Q: What does DFT-LDA give for the hexagonal Cu5In (10-10) surface (space group P-62m) (15.9 Å slab)?
A: The density of states within about 0.2 eV of the Fermi level is 0.328 states/eV per atom.

Task: estimate the r2SCAN+rVV10 result for the tetragonal MgTi2Mo (110) surface (space group P4/mmm) (6.8 Å slab).
Answer: density of states within about 0.2 eV of the Fermi level 1.338 states/eV per atom

Q: What does r2SCAN+SOC give for the orthorhombic SrPtGa3 (100) surface (space group Cmcm) (9.4 Å slab) (remark: doubtful)?
A: The density of states within about 0.2 eV of the Fermi level is 0.385 states/eV per atom.

Task: estimate the HSEsol result for a sheet of Ti2SbTe2 (space group R-3m) (1 layer).
Answer: density of states within about 0.2 eV of the Fermi level 0.427 states/eV per atom

Task: estimate the r2SCAN+SOC result for Ti2WSi2 (space group P4/mbm).
Answer: density of states within about 0.2 eV of the Fermi level 0.346 states/eV per atom

Q: What does r2SCAN meta-GGA give for hexagonal Ti2Al (space group P-62m)?
A: The density of states within about 0.2 eV of the Fermi level is 0.590 states/eV per atom.

Q: What does HSE06 hybrid DFT give for the orthorhombic CaAgGe2 (010) surface (space group Pnma) (10.8 Å slab)?
A: The density of states within about 0.2 eV of the Fermi level is 0.311 states/eV per atom.

Q: What does HSE06 hybrid DFT give for the rhombohedral Pd2AgSn4 (10-11) surface (space group R-3m) (11.2 Å slab)?
A: The density of states within about 0.2 eV of the Fermi level is 0.276 states/eV per atom.

Q: What does DFT (PBEsol) give for monoclinic VPt4Pd2 (space group C2/m)?
A: The density of states within about 0.2 eV of the Fermi level is 0.978 states/eV per atom, the shear modulus (Hill average) is 97.45 GPa, the Young's modulus (Hill average) is 260.2 GPa, the Poisson's ratio (Hill average) is 0.335, the longitudinal speed of sound in a polycrystal is 4.794 km/s and the transverse speed of sound in a polycrystal is 2.388 km/s.

Q: What does optB88-vdW give for the tetragonal LaPdSb2 (100) surface (space group P4/nmm) (4.5 Å slab) (remark: doubtful)?
A: The density of states within about 0.2 eV of the Fermi level is 0.581 states/eV per atom.

Task: estimate the HSE06 hybrid DFT result for La2Fe3 (space group P-3m1).
Answer: density of states within about 0.2 eV of the Fermi level 0.832 states/eV per atom, spin polarisation near the Fermi level -38.69 % and largest spin moment on one atom 2.720 μB

Task: estimate the MS1 result for the trigonal HfWN (11-20) surface (space group P3m1) (6.2 Å slab).
Answer: density of states within about 0.2 eV of the Fermi level 0.514 states/eV per atom

Task: estimate the v2-sregTM result for the cubic HfMnIr2 (110) surface (space group Fm-3m) (8.9 Å slab).
Answer: density of states within about 0.2 eV of the Fermi level 0.627 states/eV per atom, spin polarisation near the Fermi level 7.16 % and largest spin moment on one atom 3.916 μB

Q: What does DFT (PBEsol) give for the tetragonal Rb3O4F (100) surface (space group I4/mmm) (6.1 Å slab)?
A: The density of states within about 0.2 eV of the Fermi level is 1.671 states/eV per atom.

Task: estimate the r2SCAN meta-GGA result for the triclinic Ag5In4 (010) surface (space group P-1) (9.1 Å slab).
Answer: density of states within about 0.2 eV of the Fermi level 0.351 states/eV per atom

Q: What does r2SCAN meta-GGA give for the tetragonal Rh3Sn (100) surface (space group I4/mmm) (4.0 Å slab)?
A: The density of states within about 0.2 eV of the Fermi level is 1.505 states/eV per atom.

Q: What does HSE06 hybrid DFT give for a film with its surfaces parallel to the (100) planes of V4N3 (thickness ≈ 8 Å, Nb substituted for the outermost V)?
A: The density of states within about 0.2 eV of the Fermi level is 0.443 states/eV per atom.

Q: What does HSE06 hybrid DFT give for tetragonal Ni5Cu (space group P4/mmm)?
A: The density of states within about 0.2 eV of the Fermi level is 0.413 states/eV per atom, the spin polarisation near the Fermi level is -48.38 % and the largest spin moment on one atom is 1.012 μB.

Q: What does r2SCAN+SOC give for the orthorhombic LaGa2Al4 (100) surface (space group Cmmm) (8.5 Å slab)?
A: The density of states within about 0.2 eV of the Fermi level is 0.439 states/eV per atom.

Q: What does r2SCAN meta-GGA give for tetragonal CeFe2P2 (space group I4/mmm)?
A: The density of states within about 0.2 eV of the Fermi level is 0.634 states/eV per atom.

Task: estimate the r2SCAN+rVV10 result for the orthorhombic Cr2AlB2 (100) surface (space group Cmmm) (4.4 Å slab).
Answer: density of states within about 0.2 eV of the Fermi level 0.532 states/eV per atom, spin polarisation near the Fermi level 44.02 % and largest spin moment on one atom 2.450 μB

Q: What does r2SCAN meta-GGA give for the tetragonal ordered Ba1.5Ca0.5Mg (101) surface (space group P4/mmm) (8.2 Å slab)?
A: The density of states within about 0.2 eV of the Fermi level is 1.115 states/eV per atom.

Task: estimate the HSE12s result for the tetragonal MnPdP (100) surface (space group P4/nmm) (3.6 Å slab) (remark: doubtful).
Answer: density of states within about 0.2 eV of the Fermi level 0.156 states/eV per atom

Q: What does HSE06 hybrid DFT give for tetragonal Hf3RuPd2 (space group P4/mmm)?
A: The density of states within about 0.2 eV of the Fermi level is 0.482 states/eV per atom.